Simulation summary

Calculations on CdMg3Ba2Sb4 (No. 21) with SCAN yield a direction-averaged hole mass m_h (harmonic mean) of 0.264 mₑ.

Calculations on TiSi4C5 (No. 82) with r²SCAN (remark: doubtful) yield a direction-averaged hole mass m_h (harmonic mean) of 1.187 mₑ.

Calculations on FeBaAsO6 (No. 149) with r2SCAN+rVV10 (remark: not the ground state) yield a direction-averaged hole mass m_h (harmonic mean) of 3.058 mₑ and a maximum spin magnetic moment on a single atom of 2.417 Bohr magnetons.

Calculations on In3Ga2P4As (Imm2) with LDA (remark: doubtful: the gap is so narrow that the bands may be inverted) yield a direction-averaged hole mass m_h (harmonic mean) of 0.071 mₑ.

Calculations on Sn2GeSi7 (No. 160) with r2SCAN+rVV10 (remark: doubtful: the gap is so narrow that the bands may be inverted) yield a direction-averaged hole mass m_h (harmonic mean) of 0.170 mₑ.

Calculations on PtSiO3 (No. 12) with SCAN+rVV10 (remark: doubtful) yield a direction-averaged hole mass m_h (harmonic mean) of 2.541 mₑ.

Calculations on Sr4ZrPb3O12 (P-1) with r²SCAN (remark: doubtful) yield a direction-averaged hole mass m_h (harmonic mean) of 1.027 mₑ.

Calculations on B2NP (No. 115) with PBEsol+D3(BJ) yield a direction-averaged hole mass m_h (harmonic mean) of 0.309 mₑ.

Calculations on Pb2AlTaO6 (P4/mmm) with r²SCAN yield a direction-averaged hole mass m_h (harmonic mean) of 0.507 mₑ.

Calculations on LiAgGa2Te4 (I-42m) with GGA-PBEsol yield a direction-averaged hole mass m_h (harmonic mean) of 0.183 mₑ, a Voigt–Reuss–Hill shear modulus of 14.87 GPa, an isotropic Young's modulus in the Voigt–Reuss–Hill (VRH) scheme of 39.55 GPa, an elastic constant C11 of 51.63 GPa and an elastic constant C12 of 34.81 GPa.

With r²SCAN, we obtain for Na2SrSiO4 (I-42m) a direction-averaged hole mass m_h (harmonic mean) of 3.860 mₑ.

Calculations on CaLiAs (No. 129) with mBEEF (remark: doubtful) yield a direction-averaged hole mass m_h (harmonic mean) of 1.329 mₑ.